First-principles data

1. non-crystalline SiO<sub>2</sub> with 4.1 surface OH groups per square nanometer, reaction O-H* + MoF6 → O-MoF5* + HF at a full inhibitor layer of bis(dimethylamino)dimethylsilane (bound by SiMe2(NMe2)2 + H* → SiC4H12N* + C2H7N; 2.1 per nm²), less one molecule per cell,, simulation cell cross-section 1.45 nm²: rev-vdW-DF2//r2SCAN+rVV10 (remark: not checked against measurements; its electronic state is in doubt; one patch of a glass that a learned potential made; the reference layer relaxed to a lower form; the slab has a lower form) ΔE‡ (from the adsorbed state) 1.11 eV
2. Si0.5Ge0.5(100)-(2×1), with one F on each dimer atom, etch step (*GeF)(*Si)2SiF + HF(g) → (*Si)2SiF2 + *GeHF (HF breaking the Si-Ge dimer bond), at the Si that starts bonded to F at 1.60, Si at 2.35, Si at 2.36 and Ge at 2.47 Å, whose 2.47 Å bond breaks, 1.22 nm² cell: RPBE//r2SCAN+rVV10 (remark: r2SCAN+rVV10 missed its lab check on barriers; one random arrangement of the alloy) intrinsic activation barrier (referenced to the adsorbed reactants) 1.29 eV, relative TS energy (separated reactants = 0) 1.21 eV, reverse barrier 2.19 eV
3. Si(100)-(2×1), with one H on each dimer atom, reaction GeCl4 → GeCl3* + Cl* (opening one of the surface's Si-Si bonds), 1.18 nm² cell: optB88-vdW//r2SCAN+rVV10 (remark: r2SCAN+rVV10 missed its lab check on barriers; from a constrained structure, not a true saddle) ΔE‡ (from the adsorbed state) 1.43 eV, E<sub>TS</sub> − E(separated reactants) 0.98 eV
4. β-Si3N4(0001) with 6.0 NH2 and 6.0 NH per nm², reaction N-SiH2I* + NH3 → N-SiH2(NH2)* + HI (co-reactant's ligand exchange; following N-H* + SiH2I2 → N-SiH2I* + HI; the grafted Si is bonded to one NH of the surface), 1.50 nm² cell: ωB97M-V//r2SCAN+rVV10 (remark: r2SCAN+rVV10 missed its lab check on barriers) transition-state energy relative to the adsorbed state 0.41 eV, saddle-point energy relative to the separated reactants 0.10 eV, ΔE‡_rev (adsorbed products) 0.63 eV, overall barrier height, largest energy difference between any state and a later, higher one, counting desorption 0.98 eV